We ran transition-state theory on RPBE//r2SCAN+rVV10 on the reaction O-InMe2* + O3 → O-InMe(CH2-OOOH)* (oxidant's insertion; following O-H* + InMe3 → O-InMe2* + CH4; the grafted In is bonded to one O and one OH of the surface) on α-cristobalite SiO2(101) with 4.9 single silanols per nm² (1.63 nm² cell) (remark: not checked against measurements; one determinant describes ozone poorly) and found that its log10 of the rate in s⁻¹ per unoccupied site for gas-phase reactant at 1 Torr crossing the barrier at 100 °C is -8.5, its log10 of the rate in s⁻¹ per unoccupied site for gas-phase reactant at 1 Torr crossing the barrier at 200 °C is -6.2, its log10 of the rate in s⁻¹ per unoccupied site for gas-phase reactant at 1 Torr crossing the barrier at 300 °C is -4.7 and its log10 of the rate in s⁻¹ per unoccupied site for gas-phase reactant at 1 Torr crossing the barrier at 400 °C is -3.7.

When the etch step PF3(g) → F (on 1 Ge) + PF2 (on 1 Ge) (PF3 breaking its P-F bond) on clean Ge(100)-p(2×2) surface with buckled dimers (1.28 nm² cell) is calculated with transition-state theory on r2SCAN+rVV10 (remark: not checked against measurements; a higher saddle may lie on the way), the log10 of the forward rate per vacant site (s⁻¹) from the gas at a reactant partial pressure of 1 Torr and 250 °C is 2.8, the log10 of the forward rate per vacant site (s⁻¹) from the gas at a reactant partial pressure of 1 Torr and 600 °C is 2.5, the log10 of the rate constant in s⁻¹ for reaction from the adsorbed state at 25 °C is 3.0, the log10 of the rate constant in s⁻¹ for reaction from the adsorbed state at 250 °C is 7.2 and the log10 of the rate constant in s⁻¹ for reaction from the adsorbed state at 600 °C is 9.4.

When the etch step (*Si)GeH(OH)2 + HCl(g) → *SiH + GeHCl(OH)2(g) (HCl breaking the last Ge-Si back bond) on H-covered Si(111) with one adatom bound to each topmost Si (1.15 nm² cell) is calculated with transition-state theory on RPBE//r2SCAN+rVV10 (remark: r2SCAN+rVV10 missed its lab check on barriers), the log10 of the forward rate per vacant site (s⁻¹) from the gas at a reactant partial pressure of 1 Torr and 25 °C is -25.7, the log10 of the forward rate per vacant site (s⁻¹) from the gas at a reactant partial pressure of 1 Torr and 250 °C is -13.8 and the log10 of the forward rate per vacant site (s⁻¹) from the gas at a reactant partial pressure of 1 Torr and 600 °C is -7.3.

We ran transition-state theory on rev-vdW-DF2//r2SCAN+rVV10 on the reaction Ga(CH3)3(g) → Ga(CH3)2* + CH3* (dissociative adsorption; Ga(CH3)2 goes to the As atom and CH3 to the In atom) at two bonded surface atoms (bare In and bare As) on bare InAs(110) (1.57 nm² cell) (remark: r2SCAN+rVV10 missed its lab check on barriers) and found that its log10 of the rate in s⁻¹ per unoccupied site for gas-phase reactant at 1 Torr crossing the barrier at 400 °C is 1.7, its log10 of the rate in s⁻¹ per unoccupied site for gas-phase reactant at 1 Torr crossing the barrier at 550 °C is 1.4, its log10 of the rate in s⁻¹ per unoccupied site for gas-phase reactant at 1 Torr crossing the barrier at 700 °C is 1.2, its log10 of the rate constant in s⁻¹ from the adsorbed state at 400 °C is 9.2, its log10 of the rate constant in s⁻¹ from the adsorbed state at 550 °C is 9.8 and its log10 of the rate constant in s⁻¹ from the adsorbed state at 700 °C is 10.3.

When the reaction Al(CH3)3(g) + NH2* → NH(Al(CH3)2)* + CH4(g) (exchange with a surface group; the two bonds swap partners) at a surface Ga atom on GaN (10-10) surface, otherwise clean (a neighbouring N bears H, 1.32 nm² cell) is calculated with transition-state theory on ωB97M-V//r2SCAN+rVV10 (remark: not checked against measurements), the log10 of the rate in s⁻¹ per unoccupied site for gas-phase reactant at 1 Torr crossing the barrier at 700 °C is 1.5, the log10 of the rate in s⁻¹ per unoccupied site for gas-phase reactant at 1 Torr crossing the barrier at 900 °C is 1.2, the log10 of the rate in s⁻¹ per unoccupied site for gas-phase reactant at 1 Torr crossing the barrier at 1100 °C is 1.1, the log10 of the rate constant in s⁻¹ from the adsorbed state at 700 °C is 4.6, the log10 of the rate constant in s⁻¹ from the adsorbed state at 900 °C is 6.2 and the log10 of the rate constant in s⁻¹ from the adsorbed state at 1100 °C is 7.4.

We ran transition-state theory on HSE06-D3(BJ)//r2SCAN+rVV10 on the etch step (*Ge)2(*GeH)Si(OH) + HF(g) → (*Ge)2(*GeH)SiF + H2O(g) (HF replacing OH) on Si0.5Ge0.5(100) fully covered by OH–Si–Ge–H dimers, with the adsorbates on alternating sides of the row (at the Si that starts bonded to O at 1.66, Ge at 2.39, Ge at 2.39 and Ge at 2.46 Å, whose 1.66 Å bond breaks, 1.22 nm² cell) (remark: r2SCAN+rVV10 missed its lab check on barriers; one random arrangement of the alloy) and found that its log10 of the forward rate per vacant site (s⁻¹) from the gas at a reactant partial pressure of 1 Torr and 25 °C is -8.1, its log10 of the forward rate per vacant site (s⁻¹) from the gas at a reactant partial pressure of 1 Torr and 250 °C is -3.7, its log10 of the forward rate per vacant site (s⁻¹) from the gas at a reactant partial pressure of 1 Torr and 600 °C is -1.3, its log10 of the rate constant in s⁻¹ for reaction from the adsorbed state at 25 °C is -7.8, its log10 of the rate constant in s⁻¹ for reaction from the adsorbed state at 250 °C is 0.8 and its log10 of the rate constant in s⁻¹ for reaction from the adsorbed state at 600 °C is 5.3.

We ran transition-state theory on HSE06-D3(BJ)//r2SCAN+rVV10 on the reaction Si2H6(g) → Si2H5* + H* (dissociative adsorption; Si2H5 goes to the Si atom and H to the As atom) at the two atoms of one dimer (bare Si and bare As) on clean Si(001) 2×1 (2.36 nm² cell) (remark: r2SCAN+rVV10 missed its lab check on barriers; a lower path may exist; its electronic state is in doubt) and found that its log10 of the rate in s⁻¹ per unoccupied site for gas-phase reactant at 1 Torr crossing the barrier at 400 °C is -0.6, its log10 of the rate in s⁻¹ per unoccupied site for gas-phase reactant at 1 Torr crossing the barrier at 600 °C is 0.1, its log10 of the rate in s⁻¹ per unoccupied site for gas-phase reactant at 1 Torr crossing the barrier at 800 °C is 0.5, its log10 of the rate in s⁻¹ per unoccupied site for gas-phase reactant at 1 Torr crossing the barrier at 1000 °C is 0.9, its log10 of the rate constant in s⁻¹ from the adsorbed state at 400 °C is 4.1 and its log10 of the rate constant in s⁻¹ from the adsorbed state at 600 °C is 6.0.

We ran transition-state theory on rev-vdW-DF2//r2SCAN+rVV10 on the ligand transfer F* + HCl → Cl* + HF, which hands Cl to a top Hf atom (originally bonded to 5 F and 1 O) on a-HfO2 with an areal fluorine density of 6.7×10¹⁴ cm⁻² (1.19 nm² cell) (remark: r2SCAN+rVV10 missed its lab check on barriers; a lower path may exist; one patch of a glass that a learned potential made; the barrier may be largely the molecule's release from another site; the products lie above the transition state; the surface is metastable, as it has a lower form) and found that its base-10 logarithm of the forward rate per unoccupied site in s⁻¹, from the gas at 1 Torr, 150 °C is 1.8, its base-10 logarithm of the forward rate per unoccupied site in s⁻¹, from the gas at 1 Torr, 250 °C is 1.9 and its base-10 logarithm of the forward rate per unoccupied site in s⁻¹, from the gas at 1 Torr, 350 °C is 2.0.